At the r²SCAN level, Mg3Sr2BaO6 (C2) shows an E_form of -2.83 eV per atom.

At the PBEsol+D3 level, In2Ga2Te3S3 (Cm) (remark: doubtful: it includes the strain energy of another functional's geometry) shows an E_form of -0.44 eV per atom.

According to MS0, RuCo2Ti3Si3 (Amm2) (remark: doubtful: it includes the strain energy of another functional's geometry) has an E_form of -0.72 eV per atom.

According to PET-OMAD-S (machine-learned potential), Sb3GaS4Te2 (Cm) has an E_form of -0.12 eV per atom.

According to PBEsol, PdK2Se2 (Cmc2_1) has an E_form of -0.88 eV per atom.

According to MACE-MPA-0 (machine-learned potential), WCr4Mo2 (R-3m) has an E_form of 0.08 eV per atom.

At the MS-B86bl level, RuTaGe (P-6m2) shows an E_form of -0.42 eV per atom.

According to r2SCAN-L, BaPd4O8 (R-3m) (remark: doubtful: it includes the strain energy of another functional's geometry) has an E_form of -0.89 eV per atom.